Calculations on ThRhC2 (Amm2) with r2SCAN yield a magnetic moment per atom of 0.00 Bohr magnetons per atom.

Calculations on orthorhombic LaZnGa (Pnma) with r2SCAN yield a magnetic moment per atom of 0.00 Bohr magnetons per atom.

Calculations on rhombohedral LuBi3O6 (R-3) with r2SCAN yield a magnetic moment per atom of 0.00 Bohr magnetons per atom.

With r2SCAN, we obtain for rhombohedral La2BeTiO6 (R-3) a magnetic moment per atom of 0.00 Bohr magnetons per atom.

With optB88-vdW, we obtain for tetragonal ZrSiTe (P4/nmm) a magnetic moment per atom of 0.00 Bohr magnetons per atom.

Calculations on rhombohedral KLiNb2O6 (R3) with HSE06+D3 yield a magnetic moment per atom of 0.00 Bohr magnetons per atom.

Calculations on trigonal KLaBe3O5 (P3) with r²SCAN+rVV10 yield a magnetic moment per atom of 0.00 Bohr magnetons per atom.

Calculations on hexagonal ErAl2 (P6/mmm) with r2SCAN (remark: 4f moments left out) yield a magnetic moment per atom of 0.00 Bohr magnetons per atom. In experiments on ErAl2 (phase not stated), the saturation moment per atom is 2.35 μB (4.2 K).

With r2SCAN, we obtain for LaTh3CN3 (Pm-3m) a magnetic moment per atom of 0.00 Bohr magnetons per atom.

Calculations on orthorhombic PdRhTe2 (Pmma) with r2SCAN yield a magnetic moment per atom of 0.00 Bohr magnetons per atom.

With r2SCAN, we obtain for post-perovskite CaPtO3 a magnetic moment per atom of 0.00 Bohr magnetons per atom.

Calculations on cubic HfMoTc2 (Fm-3m) with r²SCAN+rVV10 yield a magnetic moment per atom of 0.00 Bohr magnetons per atom.

Calculations on KSiH3 (R3m) with r2SCAN yield a magnetic moment per atom of 0.00 Bohr magnetons per atom.

Calculations on tetragonal ZrNi4Al8 (I4/mmm) with r2SCAN yield a magnetic moment per atom of 0.00 Bohr magnetons per atom.

Calculations on antiperovskite La3InC with r2SCAN yield a magnetic moment per atom of 0.00 Bohr magnetons per atom.

With r²SCAN+rVV10, we obtain for triclinic MgMo3S4 (P-1) a magnetic moment per atom of 0.00 Bohr magnetons per atom.

Calculations on orthorhombic Sr2ScSn2 (Cmcm) with r2SCAN (remark: the magnetic order is undecided) yield a magnetic moment per atom of 0.21 Bohr magnetons per atom.

Calculations on antiperovskite SrPt3P with r2SCAN yield a magnetic moment per atom of 0.00 Bohr magnetons per atom.

Calculations on cubic PaAuHg2 (Fm-3m) with r2SCAN yield a magnetic moment per atom of 0.00 Bohr magnetons per atom.

Calculations on pre-perovskite PbTiO3 (I4/m) with r²SCAN+rVV10 yield a magnetic moment per atom of 0.00 Bohr magnetons per atom.

With r2SCAN, we obtain for orthorhombic KThPt2 (Pmmn) a magnetic moment per atom of 0.00 Bohr magnetons per atom.

With r2SCAN, we obtain for triclinic Nd3AlTi3O12 (P1) (remark: 4f moments left out) a magnetic moment per atom of 0.00 Bohr magnetons per atom.

Calculations on tetragonal NdCoGe3 (I4mm) with r2SCAN (remark: 4f moments left out) yield a magnetic moment per atom of 0.00 Bohr magnetons per atom.

With r2SCAN, we obtain for tetragonal LaFe2P2 (I4/mmm) a magnetic moment per atom of 0.00 Bohr magnetons per atom.

With r²SCAN+rVV10, we obtain for hexagonal Tl3PO4 (P63) a magnetic moment per atom of 0.00 Bohr magnetons per atom.

Calculations on monoclinic LiSr2Cu3Se4 (P21/m) with r²SCAN+rVV10 yield a magnetic moment per atom of 0.00 Bohr magnetons per atom.

With r2SCAN, we obtain for orthorhombic K3VO4 (Pnma) a magnetic moment per atom of 0.00 Bohr magnetons per atom.

With HSE06+D3, we obtain for orthorhombic YSI (Pmmn) a magnetic moment per atom of 0.00 Bohr magnetons per atom.

With r²SCAN+rVV10, we obtain for orthorhombic HgBeO2 (Cccm) a magnetic moment per atom of 0.00 Bohr magnetons per atom.

With r²SCAN+D4, we obtain for orthorhombic CdSb2O4 (Pbcn) a magnetic moment per atom of 0.00 Bohr magnetons per atom.

With r²SCAN+rVV10, we obtain for LaInTe2 (R-3m) a magnetic moment per atom of 0.00 Bohr magnetons per atom.

Calculations on LaPdSi (I41md) with PBEsol yield a magnetic moment per atom of 0.00 Bohr magnetons per atom.